crystal; case; theory; remark; length of the Ta–H bond [Å]; shortest Ta-Ta bond distance [Å]; largest bond length d(Ta–Ta) [Å]
pristine Ta(110); "surface Ta atom (bonded to H and 10 Ta; level with the adsorbate-free surface's top heavy atom; one of 2 alike) beside reacted EtSH (split into C2H5S (on Ta) and H (on Ta)), adsorbed at a surface density of 0.81 × 10¹⁴ per cm²"; r2SCAN+rVV10; other products may be lower; 2.04; 2.78; 3.35